Compound & Case & Functional & Remark & Result \\
\hline
amorphous In-Zn oxide (In:Zn = 5:1) & O atom (bonded to 3 In and 1 Zn; 2.86 Å from the defect) at interstitial H (charge -1; as a hydroxyl; nearest metals Zn at 2.5 Å, In at 2.6 Å, In at 2.6 Å, In at 2.7 Å and In at 3.1 Å) & r²SCAN & such values missed their lab check; a learned potential made the glass; it may ionize in a larger cell; metals trap two of the electrons, and in HSE06 such forms are almost never as stable as charge +1; includes a lasting rearrangement of the glass & ¹⁷O quadrupolar coupling constant C_Q 3.30 MHz; η (EFG) 0.60 \\
amorphous phase of In-Ga-Zn-O with 3:2:1 cation stoichiometry & O atom (bonded to 4 In; 3.00 Å from the defect) at an O vacancy holding one H (charge +1; as H on metal; the missing O was bonded to 3 In and 1 Ga; nearest metals In at 2.1 Å, In at 2.3 Å, In at 2.3 Å, Ga at 2.4 Å and Ga at 3.7 Å) & r²SCAN & such values missed their lab check; a learned potential made the glass & ¹⁷O quadrupolar coupling constant C_Q -1.66 MHz; η (EFG) 0.48 \\
amorphous phase of In-Ga-Zn-O with 2:3:1 cation stoichiometry & O atom (bonded to 3 In and 1 Zn at 2.06 to 2.30 Å), defect-free, quenched sample 8 & HSE06 on r2SCAN geometries & such values missed their lab check; a learned potential made the glass & ¹⁷O quadrupolar coupling constant C_Q -2.53 MHz \\
a-Ga-Zn-O (cation ratio Ga:Zn = 1:2) & O atom (neighbours Ga at 1.89 Å (which has 5 O), Zn at 1.96 Å (3 O), Zn at 1.97 Å (4 O), Zn at 2.02 Å (4 O); 2.76 Å from the defect) at an O vacancy holding one H (charge +1; as H on metal; the missing O was bonded to 1 Ga and 2 Zn; nearest metals Ga at 1.7 Å, Zn at 1.9 Å, Zn at 3.3 Å, Zn at 3.3 Å and Ga at 3.3 Å) & HSE06 on r2SCAN geometries & such values missed their lab check; a learned potential made the glass & ¹⁷O quadrupolar coupling constant C_Q 3.14 MHz; η (EFG) 0.85 \\
amorphous InGaZnO4 & O atom (bonded to 2 Ga and 1 Zn; to 1 In, 1 Ga and 1 Zn without the defect; 2.12 Å from the defect) at an O vacancy holding one H (charge -1; as H on metal; the missing O was bonded to 1 In, 2 Ga and 1 Zn; nearest metals Zn at 1.9 Å, Ga at 1.9 Å, In at 2.5 Å, Ga at 2.9 Å and Ga at 3.1 Å) & r²SCAN & such values missed their lab check; a learned potential made the glass; it may ionize in a larger cell; metals trap two of the electrons, and in HSE06 such forms are almost never as stable as charge +1; includes a lasting rearrangement of the glass & ¹⁷O quadrupolar coupling constant C_Q 4.77 MHz; η (EFG) 0.69 \\
a-In-Ga-O (cation ratio In:Ga = 2:1) & O atom (bonded to 3 In and 1 Ga; 3.05 Å from the defect) at an O vacancy (charge 0; the missing O was bonded to 2 In and 2 Ga; nearest metals Ga at 1.6 Å, In at 2.1 Å, Ga at 2.2 Å, In at 2.4 Å and Ga at 3.4 Å) & LAK on r2SCAN geometries & such values missed their lab check; a learned potential made the glass; the structure isn't a minimum in HSE06; the sign means little, as η is near 1 & ¹⁷O quadrupolar coupling constant C_Q -2.72 MHz \\
amorphous In-Ga oxide (In:Ga = 1:1) & O atom (bonded to 3 Ga; 2.99 Å from the defect) at an O vacancy with one H 2.1 Å away (charge -1; as H on metal; the missing O was bonded to 1 In and 2 Ga; the metals nearest to the vacant site are Ga at 1.4 Å, In at 1.7 Å, Ga at 2.5 Å, Ga at 3.4 Å and Ga at 3.4 Å) & HSE06 on r2SCAN geometries & such values missed their lab check; a learned potential made the glass; the structure isn't a minimum in HSE06; metals trap two of the electrons, and in HSE06 such forms are almost never as stable as charge +1 & ¹⁷O quadrupolar coupling constant C_Q 6.60 MHz \\
a-In-Ga-O (cation ratio In:Ga = 1:5) & O atom (bonded to 3 Ga; 2.83 Å from the defect) at interstitial H (charge -1; as H on metal; nearest metals Ga at 1.5 Å, Ga at 3.0 Å, Ga at 3.0 Å, Ga at 3.2 Å and Ga at 3.3 Å) & LAK on r2SCAN geometries & such values missed their lab check; a learned potential made the glass; usually not the lowest form at this charge & ¹⁷O quadrupolar coupling constant C_Q 3.20 MHz \\
a-In-Zn-O (cation ratio In:Zn = 2:1) & O atom (neighbours Zn at 1.95 Å (which has 4 O), Zn at 1.99 Å (4 O), In at 2.14 Å (5 O), In at 2.52 Å (6 O); 3.9 Å from the defect) at an O vacancy (charge +2; the missing O was bonded to 4 In; nearest metals In at 2.3 Å, In at 2.4 Å, In at 2.5 Å, In at 2.8 Å and Zn at 3.4 Å) & r²SCAN & such values missed their lab check; a learned potential made the glass; the sign means little, as η is near 1 & ¹⁷O quadrupolar coupling constant C_Q 1.38 MHz; η (EFG) 0.93 \\
a-In-Ga-O (cation ratio In:Ga = 1:2) & O atom (bonded to 1 In and 2 Ga; 3.63 Å from the defect) at an O vacancy (charge 0; the missing O was bonded to 3 In and 1 Ga; nearest metals In at 1.7 Å, Ga at 2.1 Å, In at 2.3 Å, In at 2.4 Å and Ga at 3.0 Å) & LAK on r2SCAN geometries & such values missed their lab check; a learned potential made the glass & ¹⁷O quadrupolar coupling constant C_Q 4.06 MHz \\
amorphous form of Ga2O3 & O atom (bonded to 3 Ga; 3.19 Å from the defect) at an O vacancy (charge 0; the missing O was bonded to 3 Ga; nearest metals Ga at 2.1 Å, Ga at 2.1 Å, Ga at 2.3 Å, Ga at 3.0 Å and Ga at 3.2 Å) & LAK on r2SCAN geometries & such values missed their lab check; a learned potential made the glass & ¹⁷O quadrupolar coupling constant C_Q 5.15 MHz \\
a-In-Zn-O (cation ratio In:Zn = 1:2) & O atom (bonded to 2 In and 2 Zn; 2.90 Å from the defect) at an O vacancy holding two H (charge +2; as one H on metal and a hydroxyl; the missing O was bonded to 1 In and 3 Zn; nearest metals Zn at 1.9 Å, Zn at 2.0 Å, In at 2.2 Å, Zn at 2.2 Å and Zn at 2.8 Å) & HSE06 on r2SCAN geometries & such values missed their lab check; a learned potential made the glass; the sign means little, as η is near 1 & ¹⁷O quadrupolar coupling constant C_Q -2.76 MHz \\
a-In-Ga-O (cation ratio In:Ga = 3:1) & O atom (bonded to 4 In; 3.31 Å from the defect) at an O vacancy holding two H (charge 0; as two H on metals; the missing O was bonded to 3 In and 1 Ga; nearest metals Ga at 2.1 Å, In at 2.2 Å, In at 2.2 Å, In at 2.3 Å and In at 3.6 Å) & HSE06 on r2SCAN geometries & such values missed their lab check; a learned potential made the glass & ¹⁷O quadrupolar coupling constant C_Q 2.72 MHz \\
a-Ga-Zn-O (cation ratio Ga:Zn = 2:1) & O atom (bonded to 2 Ga and 1 Zn at 1.81 to 1.99 Å), defect-free, quenched sample 5 & r²SCAN & such values missed their lab check; a learned potential made the glass & ¹⁷O quadrupolar coupling constant C_Q 5.29 MHz; η (EFG) 0.32 \\
amorphous phase of In-Ga-Zn-O with 2:1:3 cation stoichiometry & O atom (bonded to 2 Ga and 1 Zn; 3.10 Å from the defect) at interstitial H (charge +1; as a hydroxyl; nearest metals Ga at 2.5 Å, In at 2.5 Å, Ga at 2.8 Å, Zn at 2.9 Å and In at 2.9 Å) & LAK on r2SCAN geometries & such values missed their lab check; a learned potential made the glass & ¹⁷O quadrupolar coupling constant C_Q 5.47 MHz \\
a-Ga-Zn-O (cation ratio Ga:Zn = 5:1) & O atom (bonded to 2 Ga; to 3 Ga without the defect; 1.80 Å from the defect) at interstitial H (charge +1; as a hydroxyl; nearest metals Ga at 2.4 Å, Ga at 2.4 Å, Ga at 2.4 Å, Ga at 2.5 Å and Ga at 2.9 Å) & HSE06 on r2SCAN geometries & such values missed their lab check; a learned potential made the glass; the sign means little, as η is near 1 & ¹⁷O quadrupolar coupling constant C_Q -4.01 MHz \\